First-principles data

Crystal, Symmetry, Theory, Result
ReGaSi, Cmcm, r2SCAN+rVV10, net spin moment 0.00 Bohr magnetons per atom
NaBF4, I4_1/a, "PBEsol, harmonic", "minimum PBEsol ω_opt at Γ (< 0 if imaginary) 84 1/cm; highest Γ-point phonon frequency without LO-TO splitting (PBEsol) 1083 1/cm; PBEsol-calculated frequency of the lowest-lying cell-doubling phonon (negative for an unstable mode) 19 1/cm; PBEsol frequency of the most unstable phonon mode (negative, or 0 if no mode is unstable) 0 1/cm; ω_max (PBEsol phonons) 1150 1/cm; average phonon frequency (PBEsol) 399 1/cm"